formula & space group & method & magnetization M [μ_B/atom] \\
\hline
Na2SiSe3 & Cmc2_1 & r2SCAN & 0.00 \\
NaMg2InS4 & I-42m & r2SCAN & 0.00 \\
SrFeN2 & I-42d & r2SCAN & 0.00 \\
YCoAl & Cmcm & r2SCAN & 0.00 \\
TaOF3 & Cmcm & PBE & 0.00 \\
ordered Zr0.5Ti0.5B2 & P6/mmm & PBE & 0.00 \\
Hg3Te2S & Imm2 & HSEsol & 0.00 \\
Hf2CN & P4/mmm & r2SCAN & 0.00 \\